First-principles data

## V₂GaN in R3m
r2SCAN results
computed band gap: 0.00 eV

## Au₈In₂Sb in P1̄
r2SCAN results
minimum Au–In interatomic distance: 2.76 Å
Au–Au nearest-neighbor distance: 2.79 Å
minimum Au–Sb interatomic distance: 2.81 Å

## Na₂TiSnCl₈ in P2/m
r2SCAN+rVV10 results
m_e* along b: 0.30 mₑ

## La₂Sc₂Sn₂O in I4/mmm
r2SCAN results
interband part of Im ε(ω) at a photon energy of 3 eV: 11
interband part of Im ε(ω) at a photon energy of 5 eV: 7.3

## CsK₂Au₃As₂ in R3̄m
r2SCAN+rVV10 shifted to the HSE06 gap results
refractive index extrapolated to infinite wavelength: 2.96
clamped-ion dielectric permittivity ε(∞): 8.74
refractive index at 589 nm: 3.87
long-wavelength birefringence: 0.214
birefringence Δn at 589 nm: 0.705
E_onset (direct absorption, α = 1/μm): 1.50 eV

## Ba₆In₂O in P2₁/c
r2SCAN results
average atomic basin volume of barium from Bader analysis: 34.9 Å³
average atomic basin volume of indium from Bader analysis: 63.6 Å³
average atomic basin volume of oxygen from Bader analysis: 16.7 Å³

## Mg₄CoSn in Immm
r2SCAN results
remark: metallic, and in good metals electrons carry most of the heat
bulk-to-shear modulus ratio: 2.56
compressional wave velocity: 4.53 km s⁻¹
shear sound velocity: 2.30 km s⁻¹
v_m: 2.57 km s⁻¹
θ_D: 280 K
minimum lattice thermal conductivity κ_min: 0.68 W/(m·K)

## K₂Pd(NO₃)₄ in P2₁/c
r2SCAN results
E_form: -0.72 eV per atom

## CuFe₂S₄ in R3m
r2SCAN results
bulk-to-shear modulus ratio: 2.01
compressional wave velocity: 6.20 km s⁻¹
shear sound velocity: 3.39 km s⁻¹
v_m: 3.78 km s⁻¹
θ_D: 451 K
minimum lattice thermal conductivity κ_min: 1.2 W/(m·K)

## MnRu₂Ir₅ in I4/mmm
r2SCAN results
EFG tensor eigenvalue V_zz for Mn: -0.69 ×10²¹ V/m²
asymmetry parameter of the electric field gradient at Mn: 0.00
absolute value of the nuclear quadrupole coupling constant of manganese: 5.52 MHz
highest zero-field quadrupole resonance frequency of the Mn nuclei: 1.66 MHz
EFG tensor eigenvalue V_zz for Ru: -0.92 ×10²¹ V/m²
asymmetry parameter of the electric field gradient at Ru: 0.00

## Mg₃TiPd₁₂ in P4/mmm
r2SCAN results
avg. Bader charge (Mg): 1.62 e
avg. Bader charge (Ti): 1.60 e
avg. Bader charge (Pd): -0.54 e

## Ca₂Pt₄Ga₃Sb in P4̄m2
r2SCAN results
cell volume per atom: 19.7 Å3/atom

## BaScPt in P4/nmm
r2SCAN+rVV10 results
absorption cross section per unit volume of a small sphere in water from 400 to 700 nm: 32 μm²/μm³
absorption cross section per unit volume of a small sphere in water from 700 to 1350 nm: 6.1 μm²/μm³

## silicon in P2₁/m
r2SCAN results
n-type DOS effective mass: 1.8 mₑ
conduction band effective density of states N_c at room temperature: 6.1e+19 per cm³
energy separation between the two lowest conduction bands: 0.08 eV
valence-band hole effective mass: 0.59 mₑ
valence band DOS mass: 0.98 mₑ
effective density of states at the valence band edge at room temperature: 2.4e+19 per cm³
experiment: Si (phase not stated): hole mass 0.16 m_e (smallest effective mass)

## LaBi3Se6 in P21/m
r2SCAN+rVV10 results
bulk-to-shear modulus ratio: 2.42
compressional wave velocity: 2.99 km s⁻¹
shear sound velocity: 1.54 km s⁻¹
v_m: 1.73 km s⁻¹
θ_D: 167 K
minimum lattice thermal conductivity κ_min: 0.36 W/(m·K)

## Sc2MgTiN in P4/mmm
r2SCAN results
interband part of Im ε(ω) at a photon energy of 3 eV: 14
interband part of Im ε(ω) at a photon energy of 5 eV: 7.6

## Ba₂LuPaO₆ in Fm3̄m
r2SCAN results
cell volume per atom: 16.6 Å3/atom

## Sr₂Rh₃ZnSn₄ in P4̄m2
r2SCAN results
avg. Bader charge (Sr): 1.41 e
avg. Bader charge (Rh): -1.03 e
avg. Bader charge (Zn): -0.06 e
avg. Bader charge (Sn): 0.08 e

## wurtz-kesterite Li₂ZnSnS₄
r2SCAN results
n-type DOS effective mass: 0.46 mₑ
conduction band effective density of states N_c at room temperature: 7.7e+18 per cm³
energy separation between the two lowest conduction bands: 0.31 eV
valence-band hole effective mass: 1.4 mₑ
valence band DOS mass: 1.7 mₑ
effective density of states at the valence band edge at room temperature: 5.5e+19 per cm³

## V4O7F5 in P1
r2SCAN+U results
effective mass of electrons: 3.80 mₑ

## CoV3O8 in Iba2
HSE06 results
computed minimum direct band gap: 3.00 eV

## Hf2ZrZn in P4/mmm
r2SCAN results
electronic density of states N(E_F) with SO coupling: 1.00 per eV per atom
spin-orbit-corrected cohesive energy E_coh: 4.88 eV per atom

## BaCuF₆ in P1̄
r2SCAN results
stiffness coefficient c24: 7.0 GPa
stiffness coefficient c25: 5.9 GPa
stiffness coefficient c26: 1.6 GPa
stiffness coefficient c34: 10.1 GPa
stiffness coefficient c35: 5.8 GPa
stiffness coefficient c36: 6.9 GPa

## CaDyCuTe₃ in P2₁/m
r2SCAN+rVV10 results
remark: 4f levels left out
energy above the convex hull: 17 meV per atom
D_calc: 6.22 g/cc
E_form (SOC): -1.325 eV per atom

## La₆Co₂Cu in Immm
r2SCAN results
minimum La–Co interatomic distance: 2.51 Å
minimum La–Cu interatomic distance: 2.96 Å

## Ta₂Mn₂₁C₆ in Fmm2
r2SCAN results
maximum ρλ over the transport axes: 50.4 ×10⁻¹⁶ Ω m²
degree of transport spin polarisation: -1 %

## Pt₃Ge₂Si₂ in C2/m
r2SCAN results
reflectance at a wavelength of 450 nm: 49 %
reflectance at a wavelength of 550 nm: 55 %
reflectance at a wavelength of 633 nm: 55 %
reflectance at a wavelength of 650 nm: 54 %

## Sc₂MgIn in Fm3̄m
r2SCAN results
minimum Sc–In interatomic distance: 3.08 Å
minimum Sc–Mg interatomic distance: 3.08 Å

## FrSO₃F in P2₁/c
r2SCAN results
EFG tensor eigenvalue V_zz for F: 23.0 ×10²¹ V/m²
asymmetry parameter of the electric field gradient at F: 0.00

## C₁₆H₉ClF₃N₃O₂ in Pc
r2SCAN+rVV10 results
E_form: -0.25 eV per atom

## CaRhSn₅ in P4/mmm
r2SCAN results
Rh 4d orbital occupancy per atom: 8.5
rhodium 4d band centre (filled states only, Fermi level at zero): -2.88 eV
Sn 5s orbital occupancy per atom: 1.6
tin 5s band centre (filled states only, Fermi level at zero): -7.24 eV
Sn 5p orbital occupancy per atom: 2.6
tin 5p band centre (filled states only, Fermi level at zero): -3.35 eV

## Cu₃CoF₈ in P1
r2SCAN+U results
effective mass of holes in the [101] direction: 31 mₑ